Computed values

At the HSE06 on r²SCAN geometries level, a Ga atom (bonded to 4 O; 3.06 Å from the defect) at interstitial H (charge -1; as H on metal; nearest metals In at 1.9 Å, In at 2.1 Å, Ga at 3.1 Å, Ga at 3.1 Å and Zn at 3.4 Å) in InGaZnO₄ in a low-density amorphous state at 5.24 g/cm³ (remark: such values missed their lab check; a learned potential made the glass; usually not the lowest form at this charge) shows a ⁷¹Ga quadrupole coupling constant (C_Q) of 9.5 MHz.